the elementary step Al(CH3)2Cl* → Al(CH3)2* + Cl* on the Al termination of Al3Ta(110) at 7.2 nm⁻² Br precoverage (surface cell area 1.4 nm²) was studied in harmonic transition-state theory on optB88-vdW//rev-vdW-DF2 (remark: the same calculation in rev-vdW-DF2 missed its lab check on clean surfaces' barriers; the layer has a lower arrangement that the search missed; the surface itself rearranges; counts from the reactant's rearranged layer; may include a further rebuilding of the surface; any barrier to entering the layer is left out; may be too fast, as any rise to the separated fragments isn't counted), where its log10(reaction probability per collision from the gas) at 300 °C, site blocking by the layer ignored equals -4.6.